Calculated properties

HSE06 run on Sr4MgIn3 in R-3m finished: density of states within about 0.4 eV of the Fermi level = 0.509 states/eV per atom, shear modulus (Hill average) = 18.17 GPa, Young's modulus (Hill average) = 44.46 GPa, elastic constant C11 = 59.72 GPa, elastic constant C12 = 13.72 GPa, elastic constant C13 = 6.79 GPa